Simulation summary

a free-standing (111) film of 6 cation layers cut from polar orthorhombic (Pca21) ZrO2, polar axis c, with 1 × (OH⁻ added on the positive face and H⁺ added on the negative face), doped with 2 Y for Zr and 1 O vacancy per 46 Å² cell, dopants in the outermost cation layer at the polarization's positive face | PBEsol on r²SCAN+rVV10 geometries (remark: the same calculation in r2SCAN+rVV10 missed its lab check; includes a lasting rearrangement of the host) | segregation energy ΔE$_{seg}$ (zero for Y at the film centre, negative = more stable) -0.948 eV per Y